DFT results

| crystal | case | method | remark | result |
|---|---|---|---|---|
| N vacancy near the interface of Si₃N₄ on the polar faces of Al₀.₂₅Ga₀.₇₅N | Al₀.₂₅Ga₀.₇₅N side of interface 2, the N-face (0001̄) of Al₀.₂₅Ga₀.₇₅N facing Si₃N₄, 0.8 Å in, 3 Ga and 1 Si neighbours | HISS | one site in one model; not converged with the cell's size; the same calculation in HSE06 missed its lab check | U_eff (q = -2) 0.32 eV |
| initially bare NiAl(110), after adsorbing 17.3 H per nm² | 0.92 nm² cell | r2SCAN+rVV10 | - | q_Al from Bader analysis before modification, averaged over surface Al that will bond to 2 added H 1.51 e; q_Al from Bader analysis, averaged over surface Al with 2 bonded added H, after modification 2.10 e; starting mean length of the surviving Al–Ni back bonds at surface Al to which 2 added H will be bonded 2.508 Å; mean d(Al–Ni) of intact back bonds, post-modification, surface Al with 2 added H 2.452 Å |
| single interstitial Pb atom in a-Al₂O₃ | averaged over the lowest-energy site in each cell | DD-PBE0 on r2SCAN geometries | not checked against measurements; a learned potential made the glass | trap level Et − Ev (+4/+2) 1.46 eV |
| surface decomposition of CH₃CHCH₃* to CH₃CCH₃* + H* on the Si termination of NiSi₂(111) | - | harmonic transition-state theory on rev-vdW-DF2 | this method missed its lab check on barriers | log10 kf(200 °C) in s⁻¹ -4.5; log10 kf(300 °C) in s⁻¹ -1.4; log10 kf(400 °C) in s⁻¹ 0.7; lg(k_rev/s⁻¹) at 300 °C, site-normalised, unit coverages 7.6 |
| Ti at the Cu/TaN coincidence phase boundary, (111) plane of Cu against the N-terminated (0001) plane of WC-type TaN | most compressed Cu site substituted (one solute per 0.66 nm²), 4:3 commensurate cells, misorientation 30°, TaN strains -0.6% and -0.6% | DFT (r2SCAN) | not checked against measurements; an idealized interface, with no sites tried inside the TaN; the two sides sheared, so it depends on the coverage | ΔE_seg (bulk Cu substitutional reference, negative = exothermic segregation) -0.46 eV |
| PhEt adsorbed on Mo(110) | PhEt: ethylbenzene | detailed balance with unit sticking on RPBE//rev-vdW-DF2 | the same calculation in rev-vdW-DF2 missed its lab check on binding energies | log₁₀ of the desorption rate coefficient in s⁻¹ at 200 °C 9.3; log₁₀ of the desorption rate coefficient in s⁻¹ at 300 °C 10.8; log₁₀ of the desorption rate coefficient in s⁻¹ at 400 °C 11.8 |
| an isolated pair of neutral B and Ta atoms | lowest electronic state found, relative to the separate atoms | scalar-relativistic LDA | not checked against measurements; lacks spin-orbit coupling, which matters here | V(r = 0.7 Å) 182.5 eV; V(r = 0.8 Å) 106.5 eV; V(r = 0.9 Å) 62.16 eV; V(r = 1 Å) 36.53 eV; V(r = 1.1 Å) 21.09 eV; V(r = 1.2 Å) 11.58 eV |
| an isolated pair of neutral Mn and Pt atoms | lowest electronic state found, relative to the separate atoms | scalar-relativistic LDA | not checked against measurements; lacks spin-orbit coupling, which matters here | V(r = 1.6 Å) 2.927 eV; V(r = 1.8 Å) -2.578 eV; V(r = 2 Å) -4.424 eV |
| gas-phase dissociative electron attachment e⁻ + Zn(OH)(acac) → Zn(acac)⁻ + OH | acac: acetylacetonato | B2GP-PLYP-D3(BJ)//ωB97X-D3(BJ) | not checked against measurements | thermodynamic threshold energy at 0 K 2.87 eV |
| oxidation of the Si–H bond in the SiGe cluster model Si(GeH₃)₂(SiH₃)–H by HO₂⁻ in water | extra explicit H2O: 3, etchant: 1 mol/L, reaction type: multistep oxidation | ωB97M-V/C-PCM//B3LYP-D4 | this method missed its lab check; probably too high, as this functional overestimates saddles with a long O-O bond | Δ‡G at 25 °C (greatest increase from the reactants or any preceding local minimum) 89.1 kJ/mol; decadic logarithm of the Eyring–Polanyi rate per bond in s⁻¹ at 25 °C with etchant at 1 mol dm⁻³ -2.8 |
| an interstitial H2 molecule in amorphous In-Ga-Zn oxide (In:Ga:Zn = 4:1:1) | - | DD-PBE0 | a learned potential made the glass; not checked against measurements | SD of min. single-hop barrier over void-adjacent sites (H₂ → metal-bound H + OH, charge 0) 0.21 eV; std. dev. among sites neighboring voids of the lowest single-hop Ea for H₂ migration (charge 0) 0.59 eV |
| zincblende Ge₀.₅Si₀.₅ | substitutional tin on the silicon site, ordered cell, neutral defect density 1e20 cm⁻³ | r2SCAN + T-matrix and Boltzmann transport | this method missed its lab check; the real, disordered material conducts heat much less well | ⟨τph-def⁻¹⟩ at 0.5 THz (mass difference only) 0.016 ns⁻¹; ⟨τph-def⁻¹⟩ at 1 THz (mass difference only) 0.30 ns⁻¹; ⟨τph-def⁻¹⟩ at 1.5 THz (mass difference only) 2.3 ns⁻¹; ⟨τph-def⁻¹⟩ at 2 THz (mass difference only) 18 ns⁻¹; ⟨τph-def⁻¹⟩ at 3 THz (mass difference only) 52 ns⁻¹; ⟨τph-def⁻¹⟩ at 4 THz (mass difference only) 25 ns⁻¹ |
| TiN(111), with a full layer of O in the places of the next N, and H on one O in three | reaction O-H* + Ta(NMe2)5 → O-Ta(NMe2)4* + HNMe2 (Ta(NMe2)5 = pentakis(dimethylamido)tantalum), 0.93 nm² cell, gas at 10 Pa | transition-state theory on r2SCAN+rVV10 | this method missed its lab check on sticking probabilities; from a constrained structure, not a true saddle; with estimated vibrations | Arrhenius activation energy Ea with the adsorbed state as initial state, T = 250 °C 1.45 eV; log10(ν / s⁻¹) of the reaction out of the adsorbed state at 250 °C 9.3; decadic logarithm of the rate coefficient in s⁻¹ for reaction out of the adsorbed state at 250 °C -4.7; log10 of the reactive sticking coefficient at 250 °C -14.1 |
| amorphous Si3N4 with 4.3 NH2 and 4.3 NH per nm² | reaction [C2H3O2]* + MoOF4 → F* + [C2H3O2]MoOF3 at a full inhibitor layer of acetic acid (bound by AcOH + NH2* → C2H3O2* + NH3; 4.3 per nm²), 1.16 nm² cell, gas at 10 Pa | transition-state theory on optB88-vdW//r2SCAN+rVV10 | not checked against measurements; a higher saddle may lie on the way; an unconfirmed saddle; its edge-sharing tetrahedra may be unusually reactive; one patch of a glass that a learned potential made; the slab has a lower form; with estimated vibrations | decadic logarithm of the rate coefficient in s⁻¹ for reaction out of the adsorbed state at 400 °C -0.9 |
| Si(100)-(2×1):H with one H bonded to each Si of every dimer | band of the Si-H stretch of SiH bonded to Ru and three Si (one mode per cell) at the reacting site after the step Si-H* + RuCp2 → Si-Ru(C5H5)* + CpH, slab model with a cell area of 1.2 nm² | rev-vdW-DF2 | the product may have lower forms | mean bond distance of the stretching bonds 1.527 Å |
| amorphous InGaZnO₄ film surface with an areal OH density of 6.9/nm² | reaction HfCl4 → HfCl3* + Cl*, A = 1.16 nm², P = 10 Pa | transition-state theory on rev-vdW-DF2//r2SCAN+rVV10 | this method missed its lab check on sticking probabilities; a lower path may exist; an unconfirmed saddle; one patch of a glass that a learned potential made; other bonds change too; the slab has a lower form; with estimated vibrations | log10 of the back-reaction rate constant in s⁻¹ at 250 °C 0.7 |